[DFT-PBE] rock-salt potassium hydride: electron effective mass = 0.52 electron masses
[DFT-PBE] aluminum orthoniobate (P2/c, monoclinic): electron effective mass = 1.39 electron masses